Compound	Symmetry	Functional	Remark	net spin moment [Bohr magnetons per atom]
Ti<sub>3</sub>ON	R3c	r2SCAN	-	0.0
WP<sub>2</sub>O<sub>7</sub>	Pa-3	r2SCAN+U	-	0.0
M-YTaO4	C2/c	r2SCAN	-	0.0
Ni<sub>31</sub>Si<sub>12</sub>	P321	r2SCAN	-	0.0
HgY<sub>3</sub>Se<sub>2</sub>	Immm	r2SCAN+rVV10	-	0.0
MoSn<sub>11</sub>Sr<sub>4</sub>O<sub>16</sub>	P1	r2SCANh	the magnetic order is undecided	0.0
AlBiSe<sub>3</sub>	Ama2	HSE06+D3	-	0.0
NaKSe	Pnma	r2SCAN+rVV10	-	0.0